Calculated properties

HSE06 run on 3C-silicon carbide, iron substituting for silicon, 3C polytype, charge +2, spin 1, about Td symmetry, nucleus: Si with 4 C at 1.87 to 1.92 Å, 3.11 Å from the atom with the most spin, mean of 12 alike (remark: may be spin-contaminated; the isotropic part lacks core polarization) finished: ²⁹Si isotropic hf coupling (Axx + Ayy + Azz)/3 = -14.1 MHz, axial component b of the ²⁹Si hyperfine tensor (A∥ = a + 2b) = -1.20 MHz
LAK on r²SCAN geometries run on amorphous In-Ga-Zn oxide (In:Ga:Zn = 10:1:1), O atom (bonded to 3 In and 1 Zn; 3.26 Å from the defect) at an O vacancy holding one H (charge -1; as H on metal; the missing O was bonded to 2 In and 1 Ga; nearest metals In at 1.6 Å, In at 2.1 Å, Ga at 2.4 Å, Zn at 3.6 Å and In at 3.9 Å) (remark: such values missed their lab check; a learned potential made the glass; it may ionize in a larger cell; metals trap two of the electrons, and in HSE06 such forms are almost never as stable as charge +1) finished: C_Q (e²qQ/h) of ¹⁷O = 2.08 MHz